Simulation summary

MoSn2 (P6222), (0001) surface, 9.8 Å film | DFT (PBE) (remark: doubtful: it includes the strain energy of another functional's geometry) | E_surf: 0.94 J m⁻²
WC-type NbN, (112̄0)-oriented surface, thickness t = 5.9 Å | DFT (PBEsol) | E_surf: 3.17 J m⁻²
AuCuIn (Cmcm), (001) surface, 11.3 Å film | PBE+D3(BJ) (remark: doubtful: it includes the strain energy of another functional's geometry) | E_surf: 1.32 J m⁻²
orthorhombic RuB₂, (100)-oriented surface, thickness t = 4.3 Å | optB88-vdW (remark: doubtful: it includes the strain energy of another functional's geometry) | E_surf: 2.91 J m⁻²
Ag (No. 12), (100)-oriented surface, thickness t = 7.3 Å | DFT (PBE) | E_surf: 0.89 J m⁻²; vs measured: Ag (Fm-3m): mean surface energy 1.14 J/m² (crystal-vapor)
Au (No. 229), (110)-oriented surface, thickness t = 7.0 Å | AM05 (remark: doubtful: it includes the strain energy of another functional's geometry) | E_surf: 1.06 J m⁻²; vs measured: Au (Fm-3m): mean surface energy 1.4 J/m² (solid-vapor)
MgWO₄ (No. 141), (110)-oriented surface, thickness t = 4.8 Å | DFT-LDA (remark: doubtful: it includes the strain energy of another functional's geometry) | E_surf: 0.81 J m⁻²
AlPO₄ (No. 4), (001)-oriented surface, thickness t = 9.0 Å | DFT (PBE) | E_surf: 0.89 J m⁻²
YSc₂InN₄ (No. 119), (100)-oriented surface, thickness t = 9.2 Å | PET-MAD-S 1.6 (machine-learned potential) | E_surf: 1.13 J m⁻²
In5P2AsSb2 (Cm), (010) surface, 4.4 Å film | DFT (PBEsol) | E_surf: 0.44 J m⁻²
TiNbSi₂ (No. 71), (010)-oriented surface, thickness t = 8.9 Å | vdW-DF2 (remark: doubtful: it includes the strain energy of another functional's geometry) | E_surf: 1.00 J m⁻²
SnGe₄SeTe₄ (No. 160), (112̄0)-oriented surface, thickness t = 4.2 Å | r2SCAN meta-GGA | E_surf: 0.22 J m⁻²
ReSTe (F-43m), (001) surface, 10.0 Å film | DFT (PBEsol) | E_surf: 0.65 J m⁻²
Ga₂AlPAs₂ (No. 156), (112̄0)-oriented surface, thickness t = 8.0 Å | DFT (PBE) | E_surf: 0.64 J m⁻²
MoSi2-type Ti₂Pd (No. 139), (100)-oriented surface, thickness t = 7.7 Å | revPBE (remark: doubtful: it includes the strain energy of another functional's geometry) | E_surf: 1.94 J m⁻²
orthorhombic MgSiN₂, (100)-oriented surface, thickness t = 10.6 Å | MACE-MPA-0 (machine-learned potential) | E_surf: 2.03 J m⁻²